Computed values

When Ba2Au4Sn3Ge (P-4m2) is calculated with HSE06 hybrid DFT, the theoretical band gap Eg is 0.00 eV.
When Tl3Sc(AsO4)2 (P-3m1) is calculated with r2SCAN meta-GGA, the theoretical band gap Eg is 3.67 eV.